Relaxed structures from a DFT study of CF2C(O)CC(CF3)O adsorbed on Rh(100)

They can include metastable forms and reference structures, such as a clean host or a free molecule. Learned potentials proposed many of the starting structures, and made any amorphous part.

A slab (C5F5O2Rh125), relaxed in rev-vdW-DF2 with the first 75 atoms held:
137
Lattice="13.4753 0 0 0 13.4753 0 0 0 25" pbc="T T F"
Rh 0 0 6
Rh 2.695 0 6
Rh 5.39 0 6
Rh 8.085 0 6
Rh 10.78 0 6
Rh 0 2.695 6
Rh 2.695 2.695 6
Rh 5.39 2.695 6
Rh 8.085 2.695 6
Rh 10.78 2.695 6
Rh 0 5.39 6
Rh 2.695 5.39 6
Rh 5.39 5.39 6
Rh 8.085 5.39 6
Rh 10.78 5.39 6
Rh 0 8.085 6
Rh 2.695 8.085 6
Rh 5.39 8.085 6
Rh 8.085 8.085 6
Rh 10.78 8.085 6
Rh 0 10.78 6
Rh 2.695 10.78 6
Rh 5.39 10.78 6
Rh 8.085 10.78 6
Rh 10.78 10.78 6
Rh 1.348 1.348 7.906
Rh 4.043 1.348 7.906
Rh 6.738 1.348 7.906
Rh 9.433 1.348 7.906
Rh 12.128 1.348 7.906
Rh 1.348 4.043 7.906
Rh 4.043 4.043 7.906
Rh 6.738 4.043 7.906
Rh 9.433 4.043 7.906
Rh 12.128 4.043 7.906
Rh 1.348 6.738 7.906
Rh 4.043 6.738 7.906
Rh 6.738 6.738 7.906
Rh 9.433 6.738 7.906
Rh 12.128 6.738 7.906
Rh 1.348 9.433 7.906
Rh 4.043 9.433 7.906
Rh 6.738 9.433 7.906
Rh 9.433 9.433 7.906
Rh 12.128 9.433 7.906
Rh 1.348 12.128 7.906
Rh 4.043 12.128 7.906
Rh 6.738 12.128 7.906
Rh 9.433 12.128 7.906
Rh 12.128 12.128 7.906
Rh 0 0 9.811
Rh 2.695 0 9.811
Rh 5.39 0 9.811
Rh 8.085 0 9.811
Rh 10.78 0 9.811
Rh 0 2.695 9.811
Rh 2.695 2.695 9.811
Rh 5.39 2.695 9.811
Rh 8.085 2.695 9.811
Rh 10.78 2.695 9.811
Rh 0 5.39 9.811
Rh 2.695 5.39 9.811
Rh 5.39 5.39 9.811
Rh 8.085 5.39 9.811
Rh 10.78 5.39 9.811
Rh 0 8.085 9.811
Rh 2.695 8.085 9.811
Rh 5.39 8.085 9.811
Rh 8.085 8.085 9.811
Rh 10.78 8.085 9.811
Rh 0 10.78 9.811
Rh 2.695 10.78 9.811
Rh 5.39 10.78 9.811
Rh 8.085 10.78 9.811
Rh 10.78 10.78 9.811
Rh 1.344 1.344 11.726
Rh 12.116 1.344 11.744
Rh 4.035 1.351 11.726
Rh 6.72 1.358 11.711
Rh 9.43 1.358 11.719
Rh 1.345 4.044 11.725
Rh 4.046 4.044 11.729
Rh 6.75 4.036 11.747
Rh 1.35 6.739 11.727
Rh 4.044 6.74 11.729
Rh 6.738 6.741 11.727
Rh 9.43 6.734 11.727
Rh 12.132 6.738 11.719
Rh 1.347 9.43 11.726
Rh 4.05 9.432 11.73
Rh 9.436 9.428 11.734
Rh 12.115 9.449 11.747
Rh 1.354 12.126 11.724
Rh 4.037 12.126 11.723
Rh 6.732 12.121 11.718
Rh 9.432 12.123 11.719
Rh 12.133 12.123 11.714
Rh 9.44 4.036 11.754
Rh 12.116 4.024 11.75
Rh 6.765 9.456 11.764
Rh 8.007 0.022 13.549
Rh 5.377 13.472 13.543
Rh 2.695 0.002 13.558
Rh 0.024 2.693 13.554
Rh 2.691 2.695 13.556
Rh 5.368 2.698 13.553
Rh 10.811 2.707 13.636
Rh 0.001 5.394 13.552
Rh 2.696 5.389 13.554
Rh 5.392 5.397 13.554
Rh 8.086 5.404 13.562
Rh 10.788 5.409 13.555
Rh -0.001 8.082 13.556
Rh 2.696 8.087 13.555
Rh 5.394 8.085 13.558
Rh 8.087 8.079 13.561
Rh 10.786 8.066 13.551
Rh 0.017 10.78 13.551
Rh 2.698 10.781 13.555
Rh 5.383 10.786 13.556
Rh 8.058 10.806 13.627
Rh 10.832 10.763 13.612
Rh 0.01 13.472 13.552
Rh 8.027 2.695 13.685
Rh 10.844 13.435 13.659
C 9.291 0.276 15.05
O 9.53 11.314 15.179
C 9.352 1.688 15.507
C 9.982 12.569 15.484
O 10.458 2.351 15.633
C 8.072 2.419 15.727
F 7.053 1.701 16.271
F 8.189 3.568 16.431
F 11.707 11.48 16.725
C 10.842 12.519 16.751
F 11.553 0.172 16.936
F 10.04 12.355 17.835

A slab (C5F5O2Rh125), relaxed in rev-vdW-DF2 with the first 75 atoms held:
137
Lattice="13.4753 0 0 0 13.4753 0 0 0 25" pbc="T T F"
Rh 0 0 6
Rh 2.695 0 6
Rh 5.39 0 6
Rh 8.085 0 6
Rh 10.78 0 6
Rh 0 2.695 6
Rh 2.695 2.695 6
Rh 5.39 2.695 6
Rh 8.085 2.695 6
Rh 10.78 2.695 6
Rh 0 5.39 6
Rh 2.695 5.39 6
Rh 5.39 5.39 6
Rh 8.085 5.39 6
Rh 10.78 5.39 6
Rh 0 8.085 6
Rh 2.695 8.085 6
Rh 5.39 8.085 6
Rh 8.085 8.085 6
Rh 10.78 8.085 6
Rh 0 10.78 6
Rh 2.695 10.78 6
Rh 5.39 10.78 6
Rh 8.085 10.78 6
Rh 10.78 10.78 6
Rh 1.348 1.348 7.906
Rh 4.043 1.348 7.906
Rh 6.738 1.348 7.906
Rh 9.433 1.348 7.906
Rh 12.128 1.348 7.906
Rh 1.348 4.043 7.906
Rh 4.043 4.043 7.906
Rh 6.738 4.043 7.906
Rh 9.433 4.043 7.906
Rh 12.128 4.043 7.906
Rh 1.348 6.738 7.906
Rh 4.043 6.738 7.906
Rh 6.738 6.738 7.906
Rh 9.433 6.738 7.906
Rh 12.128 6.738 7.906
Rh 1.348 9.433 7.906
Rh 4.043 9.433 7.906
Rh 6.738 9.433 7.906
Rh 9.433 9.433 7.906
Rh 12.128 9.433 7.906
Rh 1.348 12.128 7.906
Rh 4.043 12.128 7.906
Rh 6.738 12.128 7.906
Rh 9.433 12.128 7.906
Rh 12.128 12.128 7.906
Rh 0 0 9.811
Rh 2.695 0 9.811
Rh 5.39 0 9.811
Rh 8.085 0 9.811
Rh 10.78 0 9.811
Rh 0 2.695 9.811
Rh 2.695 2.695 9.811
Rh 5.39 2.695 9.811
Rh 8.085 2.695 9.811
Rh 10.78 2.695 9.811
Rh 0 5.39 9.811
Rh 2.695 5.39 9.811
Rh 5.39 5.39 9.811
Rh 8.085 5.39 9.811
Rh 10.78 5.39 9.811
Rh 0 8.085 9.811
Rh 2.695 8.085 9.811
Rh 5.39 8.085 9.811
Rh 8.085 8.085 9.811
Rh 10.78 8.085 9.811
Rh 0 10.78 9.811
Rh 2.695 10.78 9.811
Rh 5.39 10.78 9.811
Rh 8.085 10.78 9.811
Rh 10.78 10.78 9.811
Rh 1.339 1.343 11.748
Rh 6.744 1.346 11.728
Rh 9.447 1.33 11.747
Rh 4.044 1.352 11.726
Rh 4.044 4.047 11.728
Rh 6.737 4.042 11.728
Rh 9.432 4.039 11.723
Rh 12.127 4.04 11.726
Rh 1.35 4.051 11.723
Rh 4.035 6.738 11.73
Rh 6.738 6.734 11.726
Rh 12.124 6.734 11.734
Rh 9.445 6.751 11.745
Rh 1.352 9.43 11.717
Rh 4.046 9.433 11.723
Rh 6.729 9.43 11.723
Rh 9.427 9.426 11.717
Rh 12.127 9.429 11.719
Rh 1.354 12.146 11.722
Rh 4.047 12.13 11.724
Rh 6.738 12.126 11.728
Rh 9.435 12.111 11.736
Rh 12.127 12.137 11.724
Rh 12.139 1.343 11.753
Rh 1.322 6.764 11.762
Rh 2.699 10.784 13.547
Rh 8.063 10.772 13.549
Rh 0.046 0.025 13.637
Rh 2.725 0.003 13.551
Rh 5.394 0 13.556
Rh 0.006 2.724 13.556
Rh 2.698 2.704 13.554
Rh 5.392 2.694 13.554
Rh 8.089 2.697 13.553
Rh 10.779 2.704 13.561
Rh 2.693 5.393 13.558
Rh 5.389 5.393 13.555
Rh 8.087 5.386 13.556
Rh 10.775 5.37 13.554
Rh 13.474 5.387 13.558
Rh 0.029 8.118 13.619
Rh 2.702 8.095 13.557
Rh 5.386 8.086 13.555
Rh 8.067 8.08 13.55
Rh 10.718 8.065 13.614
Rh 0.062 10.8 13.563
Rh 5.383 10.782 13.558
Rh 8.073 13.473 13.555
Rh 10.702 10.749 13.65
Rh 10.752 13.473 13.659
C 12.208 11.043 15.061
O 12.04 8.609 15.172
C 11.6 9.837 15.539
C 12.145 12.456 15.528
O 13.241 13.127 15.657
C 10.864 13.221 15.695
F 9.804 12.562 16.231
F 11.009 0.904 16.383
F 9.448 9.84 16.651
C 10.785 9.759 16.854
F 11.022 8.599 17.492
F 11.141 10.764 17.689

A slab (C5F5O2Rh125), relaxed in rev-vdW-DF2 with the first 75 atoms held:
137
Lattice="13.4753 0 0 0 13.4753 0 0 0 25" pbc="T T F"
Rh 0 0 6
Rh 2.695 0 6
Rh 5.39 0 6
Rh 8.085 0 6
Rh 10.78 0 6
Rh 0 2.695 6
Rh 2.695 2.695 6
Rh 5.39 2.695 6
Rh 8.085 2.695 6
Rh 10.78 2.695 6
Rh 0 5.39 6
Rh 2.695 5.39 6
Rh 5.39 5.39 6
Rh 8.085 5.39 6
Rh 10.78 5.39 6
Rh 0 8.085 6
Rh 2.695 8.085 6
Rh 5.39 8.085 6
Rh 8.085 8.085 6
Rh 10.78 8.085 6
Rh 0 10.78 6
Rh 2.695 10.78 6
Rh 5.39 10.78 6
Rh 8.085 10.78 6
Rh 10.78 10.78 6
Rh 1.348 1.348 7.906
Rh 4.043 1.348 7.906
Rh 6.738 1.348 7.906
Rh 9.433 1.348 7.906
Rh 12.128 1.348 7.906
Rh 1.348 4.043 7.906
Rh 4.043 4.043 7.906
Rh 6.738 4.043 7.906
Rh 9.433 4.043 7.906
Rh 12.128 4.043 7.906
Rh 1.348 6.738 7.906
Rh 4.043 6.738 7.906
Rh 6.738 6.738 7.906
Rh 9.433 6.738 7.906
Rh 12.128 6.738 7.906
Rh 1.348 9.433 7.906
Rh 4.043 9.433 7.906
Rh 6.738 9.433 7.906
Rh 9.433 9.433 7.906
Rh 12.128 9.433 7.906
Rh 1.348 12.128 7.906
Rh 4.043 12.128 7.906
Rh 6.738 12.128 7.906
Rh 9.433 12.128 7.906
Rh 12.128 12.128 7.906
Rh 0 0 9.811
Rh 2.695 0 9.811
Rh 5.39 0 9.811
Rh 8.085 0 9.811
Rh 10.78 0 9.811
Rh 0 2.695 9.811
Rh 2.695 2.695 9.811
Rh 5.39 2.695 9.811
Rh 8.085 2.695 9.811
Rh 10.78 2.695 9.811
Rh 0 5.39 9.811
Rh 2.695 5.39 9.811
Rh 5.39 5.39 9.811
Rh 8.085 5.39 9.811
Rh 10.78 5.39 9.811
Rh 0 8.085 9.811
Rh 2.695 8.085 9.811
Rh 5.39 8.085 9.811
Rh 8.085 8.085 9.811
Rh 10.78 8.085 9.811
Rh 0 10.78 9.811
Rh 2.695 10.78 9.811
Rh 5.39 10.78 9.811
Rh 8.085 10.78 9.811
Rh 10.78 10.78 9.811
Rh 1.342 1.343 11.73
Rh 4.04 1.35 11.73
Rh 6.729 1.349 11.726
Rh 12.116 1.33 11.745
Rh 9.436 1.355 11.725
Rh 1.347 4.042 11.728
Rh 4.045 4.04 11.733
Rh 6.738 4.046 11.738
Rh 9.436 4.049 11.732
Rh 12.127 4.035 11.729
Rh 1.35 6.737 11.729
Rh 4.043 6.739 11.728
Rh 6.738 6.741 11.728
Rh 9.429 6.734 11.726
Rh 12.133 6.738 11.72
Rh 1.35 9.43 11.724
Rh 4.049 9.433 11.728
Rh 9.435 9.425 11.731
Rh 12.119 9.445 11.738
Rh 1.349 12.13 11.727
Rh 4.04 12.128 11.724
Rh 6.738 12.126 11.727
Rh 9.432 12.126 11.729
Rh 12.123 12.128 11.737
Rh 6.761 9.454 11.756
Rh 10.787 8.062 13.547
Rh 0.024 10.774 13.549
Rh 5.385 13.47 13.549
Rh 0.004 -0.001 13.561
Rh 2.697 0.001 13.56
Rh 8.041 0.013 13.592
Rh 0.003 2.693 13.556
Rh 2.687 2.692 13.557
Rh 5.38 2.7 13.559
Rh 8.081 2.695 13.603
Rh 10.789 2.713 13.55
Rh 2.695 5.39 13.555
Rh 5.39 5.398 13.555
Rh 8.084 5.399 13.562
Rh 10.788 5.396 13.554
Rh 13.472 5.389 13.554
Rh 0.002 8.083 13.555
Rh 2.696 8.088 13.555
Rh 5.392 8.086 13.557
Rh 8.085 8.078 13.555
Rh 10.851 10.746 13.601
Rh 2.699 10.782 13.554
Rh 5.382 10.783 13.556
Rh 8.042 10.791 13.623
Rh 10.799 0.007 13.695
C 9.296 0.103 15.171
O 9.514 11.152 15.162
C 10.009 12.371 15.495
C 8.201 2.388 15.617
C 9.279 1.332 16.025
F 6.985 1.941 16.128
F 8.45 3.567 16.257
F 11.665 11.042 16.589
C 11.017 12.233 16.66
F 11.96 13.195 16.658
O 9.961 1.524 17.009
F 10.369 12.262 17.844
